Simulation summary

tetragonal Ni1 Pt1 Rh2 (P4/mmm, tetragonal), Pd-for-Ni substitution, site fraction 1/8 / r2SCAN+rVV10 / near-Fermi-level density of states (DOS, window half-width ≈ 0.4 eV): 1.150 states/eV per atom / spin polarization P close to the Fermi level: -31.17 % / net magnetic moment of the simulation cell (spin only): 17.71 μ_B / max. atomic spin moment ms: 1.056 μ_B
cubic Nb1 Si1 (P2₁3, cubic), neutral missing Si atom, 32-atom supercell / PBEsol / near-Fermi-level density of states (DOS, window half-width ≈ 0.4 eV): 0.563 states/eV per atom
Cu3Au-type MgPt₃, neutral Pt on the Mg site, 32-atom supercell / r2SCAN+SOC / near-Fermi-level density of states (DOS, window half-width ≈ 0.4 eV): 0.758 states/eV per atom
tetragonal Cr1 Mn1 Si2 Y1 (I4̄m2, tetragonal) / HISS / near-Fermi-level density of states (DOS, window half-width ≈ 0.4 eV): 0.224 states/eV per atom / spin polarization P close to the Fermi level: 26.27 % / max. atomic spin moment ms: 4.064 μ_B
rhombohedral Au3 Cu1 In1 Sb1 (R3m, rhombohedral) / PBEsol / near-Fermi-level density of states (DOS, window half-width ≈ 0.4 eV): 0.297 states/eV per atom
A15 V3Au (Pm-3n), In substituting for Au, 1 in 8 / PBEsol / near-Fermi-level density of states (DOS, window half-width ≈ 0.4 eV): 1.357 states/eV per atom
hexagonal As1 Au1 C2 Ti4 (P6̄m2, hexagonal), Li-for-Au substitution, site fraction 1/4 / HISS / near-Fermi-level density of states (DOS, window half-width ≈ 0.4 eV): 0.451 states/eV per atom
hexagonal Ba1 Co2 Ga9 (P6/mmm, hexagonal), neutral missing Ga atom (2-fold site), 24-atom supercell / vdW-DF-cx / near-Fermi-level density of states (DOS, window half-width ≈ 0.4 eV): 0.425 states/eV per atom
tetragonal Mg5 Sr1 (P4/mmm, tetragonal), neutral missing Sr atom, 54-atom supercell / r2SCAN+SOC / near-Fermi-level density of states (DOS, window half-width ≈ 0.4 eV): 0.483 states/eV per atom
orthorhombic Ta1 Te5 (Cmcm, orthorhombic) / TM / near-Fermi-level density of states (DOS, window half-width ≈ 0.4 eV): 0.449 states/eV per atom
orthorhombic Ge1 La2 Si1 Zn2 (C222₁, orthorhombic) / WC / near-Fermi-level density of states (DOS, window half-width ≈ 0.4 eV): 0.543 states/eV per atom
trigonal Se2 Ta1 Te2 W1 (P3m1, trigonal) / rev-vdW-DF2 / near-Fermi-level density of states (DOS, window half-width ≈ 0.4 eV): 0.430 states/eV per atom
CuCo2Te4 (I41/amd), P substituting for Te, 1 in 16 / vdW-DF-cx / near-Fermi-level density of states (DOS, window half-width ≈ 0.4 eV): 0.486 states/eV per atom
cubic Al1 Cu7 (Fm3̄m, cubic), Ga-for-Al substitution, site fraction 1/4 / r2SCAN / near-Fermi-level density of states (DOS, window half-width ≈ 0.4 eV): 0.276 states/eV per atom
A15 Nb₃Al (Pm3̄n, cubic), Ga-for-Al substitution, with 12.5% gallium / optB88-vdW (remark: doubtful: the cells may differ in a second way, such as a distortion that only some of them made, so their differences needn't come from the stated change) / near-Fermi-level density of states (DOS, window half-width ≈ 0.4 eV): 1.244 states/eV per atom
hexagonal Hf3 Mn1 Sn2 Zr3 (P6̄2m, hexagonal) / r2SCAN+rVV10 / near-Fermi-level density of states (DOS, window half-width ≈ 0.4 eV): 0.919 states/eV per atom